DFT (r2SCAN) gives Y2Ni3MnGe4 (yttrium nickel manganese germanide) (C222) (remark: not the ground state) a near-Fermi-level density of states (DOS, window half-width ≈ 0.4 eV) of 0.454 states/eV per atom, a spin polarization around the Fermi energy of -1.33 % and a largest atomic spin magnetic moment of 3.707 μB.

hybrid DFT (HSE06) gives P-site S (S(P)) (site 2 of 3) in Y2RuNi3P4 (yttrium ruthenium nickel phosphide) (P-4m2) (1 in 16) a near-Fermi-level density of states (DOS, window half-width ≈ 0.4 eV) of 0.318 states/eV per atom.

hybrid DFT (HSE06) gives Cd substituting for Zn in ZnAl3 (C2/m) (1 in 9) a near-Fermi-level density of states (DOS, window half-width ≈ 0.4 eV) of 0.335 states/eV per atom.

DFT (PBEsol) predicts that S-site Br (Br(S)) (site 1 of 2) in Sc4SeS3 (Cmmm) (1 in 12) has a near-Fermi-level density of states (DOS, window half-width ≈ 0.4 eV) of 0.538 states/eV per atom.

DFT (LDA) gives Sc3SnO (scandium tin oxide) (Pm-3m) a near-Fermi-level density of states (DOS, window half-width ≈ 0.4 eV) of 0.961 states/eV per atom.

DFT (r2SCAN) predicts that a neutral Pd vacancy in CoPdSb2 (P-3m1) (36-atom cell, from the pure elements) has a ΔEf of 1.02 eV.

vdW-DF2 gives TaNb5C3 (tantalum niobium carbide) (R3) a near-Fermi-level density of states (DOS, window half-width ≈ 0.4 eV) of 0.461 states/eV per atom.

r²SCAN+rVV10 gives the (11-20) surface of Co-Ni-Sn compound CoNiSn4 (R-3m) (4.3 Å film) a WF of 4.46 eV.

DFT (r2SCAN) predicts that the neutral Br vacancy (V(Br)) in Cs2NaFeBr6 (cesium sodium iron bromide) (I4/mmm) (30-atom cell) (remark: not the ground state) has a calculated widest gap in the density of states around EF of 1.026 eV and a calculated energy of the lowest unoccupied state relative to the highest occupied state of 0.000 eV.

hybrid DFT (HSE06) gives O-site H (H(O)) (3-fold site) in sodalite-type C4A3 (1 in 26) (remark: doubtful) a total spin moment per cell of 0.000 μB and a largest atomic spin magnetic moment of 0.000 μB.

OFR2 predicts that Mo-site vanadium (next to 2 Mo, 6 Si and 4 Ta) in TiMo2TaSi4 (titanium molybdenum tantalum silicide) (Pmm2) (1 in 8) has a near-Fermi-level density of states (DOS, window half-width ≈ 0.4 eV) of 0.479 states/eV per atom.

hybrid DFT (HSE06) gives the (100) surface of V2GeO6 (C2/m) (6.9 Å film) a net magnetic moment μ of 0.22 μ_B/atom.